DFT results

Al2W3N6 in P63/mcm
functional: r2SCAN, quasi-harmonic to first order
αc (300 K, r²SCAN): 5.1 ppm/K